## gas-phase reaction SiH3(NEtMe) → SiH4 + MeN=CHMe
r²SCAN-D4//PBE0-D3(BJ) results
remark: not checked against measurements
enthalpy of reaction at 298 K: 112.6 kJ/mol

## hexagonal La₂O₃, Al dopant on a La site (Al(La)), charge -1, spin 1/2, about Cs symmetry, nucleus: La with 7 O at 2.32 to 2.73 Å, 3.86 Å from the atom with the most spin, mean of 2 alike
r²SCAN on HSE06 geometries results
remark: hardly checked against measurements for such a metal; the cell is far too small for this state; the orbital term is left out, and may be large; the isotropic part lacks core polarization
isotropic hyperfine constant a_iso of ¹³⁹La: 19.2 MHz
anisotropic ¹³⁹La hyperfine coupling constant b (A∥ = a + 2b): -0.37 MHz

## coherent interface of Cu(111) with two sheets of h-BN, coincidence-site match of 1:1 surface cells, θ = 0°, BN strain 0.7%, 0.7%
r²SCAN+rVV10 results
remark: the same calculation in r2SCAN missed its lab check; an idealized interface
work of adhesion: 0.53 J/m^2

## layer of adsorbed CH₃C on Si-terminated ZrSi₂(021) (lattice parameters c < a < b), lateral cell area: 0.92 nm²
rev-vdW-DF2 results
remark: the surface itself rearranges
electron work function at a surface coverage of 8.7 nm⁻²: 3.66 eV
mean net charge per adsorbate from Bader analysis, coverage 8.7 per nm²: -1.65 e
electron work function at a surface coverage of 9.8 nm⁻²: 3.52 eV
mean net charge per adsorbate from Bader analysis, coverage 9.8 per nm²: -1.66 e